{"formula": "TiNiSi", "sg": "F-43m", "case": "temperature: 300, bands: hse06, carriers: holes, doping: 19", "xc": "strained cells' stresses (r2SCAN)", "input longitudinal modulus for the AMSET calculation [GPa]": 311}
{"formula": "AgCuInGaTe4", "sg": "I-4", "case": "temperature: 900, bands: hse06, carriers: holes, doping: 19", "xc": "strained cells' stresses (r2SCAN+rVV10)", "input longitudinal modulus for the AMSET calculation [GPa]": 77}
{"formula": "HgP2", "sg": "Pna21", "case": "temperature: 600, bands: hse06, carriers: holes, doping: 19", "xc": "strained cells' stresses (r2SCAN+rVV10)", "input longitudinal modulus for the AMSET calculation [GPa]": 110}
{"formula": "CaSn4Te5", "sg": "I4/m", "case": "temperature: 600, bands: hse06, carriers: electrons, doping: 19", "xc": "strained cells' stresses (r2SCAN+rVV10)", "input longitudinal modulus for the AMSET calculation [GPa]": 83}
{"formula": "Ag3Cu8AuO6", "sg": "C2/m", "xc": "strained cells' stresses (r2SCAN+U)", "input longitudinal modulus for the AMSET calculation [GPa]": 94}
{"formula": "CuAgAsP3", "sg": "P21/c", "xc": "strained cells' stresses (r2SCAN+rVV10)", "input longitudinal modulus for the AMSET calculation [GPa]": 139}
{"formula": "BaTa2Se4", "sg": "Pbcm", "case": "temperature: 600, bands: hse06, carriers: holes, doping: 19", "xc": "strained cells' stresses (r2SCAN)", "input longitudinal modulus for the AMSET calculation [GPa]": 116}
{"formula": "rhombohedral Sb2Te3", "sg": "R-3m", "xc": "strained cells' stresses (r2SCAN+D4)", "input longitudinal modulus for the AMSET calculation [GPa]": 53}
{"formula": "Ag2ZnSnTe4", "sg": "I-4", "case": "temperature: 900, bands: hse06, carriers: holes, doping: 19", "xc": "strained cells' stresses (r2SCAN+rVV10)", "input longitudinal modulus for the AMSET calculation [GPa]": 67}
{"formula": "BaNb2Te4", "sg": "Pbcm", "case": "temperature: 600, bands: hse06, carriers: holes, doping: 19", "xc": "strained cells' stresses (r2SCAN)", "input longitudinal modulus for the AMSET calculation [GPa]": 82}
{"formula": "LiTl2ZnScTe4", "sg": "R3m", "case": "temperature: 600, bands: hse06, carriers: holes, doping: 19", "xc": "strained cells' stresses (r2SCAN)", "input longitudinal modulus for the AMSET calculation [GPa]": 55}
{"formula": "Ba2AgBi", "sg": "Fm-3m", "case": "temperature: 300, bands: hse06, carriers: holes, doping: 19", "xc": "strained cells' stresses (r2SCAN+rVV10)", "input longitudinal modulus for the AMSET calculation [GPa]": 55}
{"formula": "In2Al2GeTe4", "sg": "C2", "case": "temperature: 600, bands: hse06, carriers: electrons, doping: 19", "xc": "strained cells' stresses (r2SCAN+rVV10)", "input longitudinal modulus for the AMSET calculation [GPa]": 62}
{"formula": "Sn3As3P", "sg": "I213", "case": "temperature: 900, bands: hse06, carriers: holes, doping: 19", "xc": "strained cells' stresses (r2SCAN+rVV10)", "input longitudinal modulus for the AMSET calculation [GPa]": 83}
{"formula": "SbAsTe3", "sg": "C2/m", "case": "temperature: 600, carriers: electrons, doping: 19", "xc": "strained cells' stresses (r2SCAN+rVV10)", "input longitudinal modulus for the AMSET calculation [GPa]": 48}
{"formula": "Ba2YAg5S6", "sg": "C2/m", "xc": "strained cells' stresses (r2SCAN)", "input longitudinal modulus for the AMSET calculation [GPa]": 89}